When InGaAlBAs2N2 (P1) is calculated with DFT (LDA) (remark: doubtful: it includes the strain energy of another functional's geometry), the InGaAlBAs4–InGaAlBN4 mixing energy (I-4 endmembers as reference) is 129.6 meV/atom.